| Crystal | Space group | Method | Result | measured |
|---|---|---|---|---|
| CsCl-type GdAl | Pm-3m | r2SCAN meta-GGA | volumetric mass density 6.37 g/cm³; cohesive energy 4.21 eV per atom; electronic density of states at the Fermi level N(E_F) 0.198 per eV per atom | density = 5.937 g/cm³ (cubic, X-ray density) |
| Ta3Bi5 | Cccm | r²SCAN+rVV10 | cell volume per atom 28.6 Å^3/atom | - |